First-principles data

Compound, System, Functional, Chlorine–silicon bond length in the adsorbate [Å], Silicon–silicon bond length in the adsorbate [Å]
Si2Cl6 adsorbed on Si-terminated CoSi2(111) precovered with 2.7 (EtCp) per nm², 1.49 nm² cell, rev-vdW-DF2, 2.05, 2.35